Computed values

## WHgO4 (space group C2/c)
r2SCAN0 results
remark: doubtful: it includes the strain energy of another functional's geometry
total energy with respect to the I41/a structure: -6.19 meV/atom